{"compound": "ordered In0.5Ga0.5S0.5Se0.5", "space_group": "Cm", "method": "rev-vdW-DF2", "energy of formation [eV/atom]": -0.6}